Computed values

bare Ru(0001) surface, reaction C2H5S* → C2H4 + SH* at a full inhibitor layer of diethyl disulfide (bound by Et2S2 → 2 C2H5S*; 2.5 per nm²), slab cell with a surface area of 1.57 nm²
functional: r2SCAN+rVV10
remark: the saddle may be that of another motion
lower bound on ν_imag of the transition state: 897 cm^-1

a-Al2O3 with a surface OH coverage of 7.2 per nm², reaction O-H* + SiCl4 → O-SiCl3* + HCl, slab cell with a surface area of 1.11 nm²
functional: r2SCAN+rVV10
remark: one patch of a glass that a learned potential made; other bonds change too; the slab has a lower form
lower bound on ν_imag of the transition state: 143 cm^-1

bare Co(0001), reaction C5H7O2* + H2 → Hacac + H* at a full inhibitor layer of acetylacetone (enol) (bound by Hacac → C5H7O2* + ½ H2; 2.7 per nm²), 1.47 nm² cell
functional: r2SCAN+rVV10
lower bound on ν_imag of the transition state: 1371 cm^-1
ZPE(TS) − ZPE(separated reactants): 0.04 eV

chlorine-functionalized SiO2(101) in the α-cristobalite phase with 4.9 Cl per nm², reaction Mo(PhEt)2 → Mo(PhEt)* + PhEt (Mo(PhEt)2 = bis(ethylbenzene)molybdenum), slab cell with a surface area of 1.63 nm²
functional: r2SCAN+rVV10
lower bound on ν_imag of the transition state: 49 cm^-1
ZPE(TS) − ZPE(separated reactants): 0.02 eV

Si(110) at 1 ML H coverage (one H on every top-layer Si), reaction Si-H* + Hf(NEtMe)4 → Si-Hf(NEtMe)3* + HNEtMe (Hf(NEtMe)4 = tetrakis(ethylmethylamido)hafnium), slab cell with a surface area of 1.25 nm²
functional: r2SCAN+rVV10
lower bound on ν_imag of the transition state: 1008 cm^-1
ZPE(TS) − ZPE(separated reactants): 0.00 eV

amorphous MoO3 with 4.1 OH per nm² (a model of molybdenum's native oxide), reaction C4H12NOSi* + H* → C4H13NOSi at a full inhibitor layer of bis(dimethylamino)dimethylsilane (bound by SiMe2(NMe2)2 + H* → SiC4H12N* + C2H7N; 2.0 per nm²), 1.46 nm² cell
functional: r2SCAN+rVV10
remark: one patch of a glass that a learned potential made
lower bound on ν_imag of the transition state: 1303 cm^-1
ΔE_ZPE‡: -0.11 eV

bare Pt(111) surface, reaction MoO2(acac)2 → MoO(acac)2* + O* (MoO2(acac)2 = bis(acetylacetonato)dioxomolybdenum), slab cell with a surface area of 1.67 nm²
functional: r2SCAN+rVV10
remark: an unconfirmed saddle; its electronic state is in doubt
lower bound on ν_imag of the transition state: 47 cm^-1